p(2×2) asymmetric-dimer reconstruction of clean Si(100), W atom (in Cl2OW; bonded to O and 2 Cl, and to Si of the surface) of reacted WOCl4 (split into Cl2OW (on Si) and 2 × Cl (on Si)), adsorbed at an areal density of 0.85/nm²; r2SCAN+rVV10 (remark: other products may be lower); bond length W-O 1.85 Å; shortest bond length W-Cl 2.23 Å; longest bond length W-Cl 2.27 Å; bond length W-Si (to the surface) 2.33 Å; height above the adsorbate-free surface's top heavy atom 1.8 Å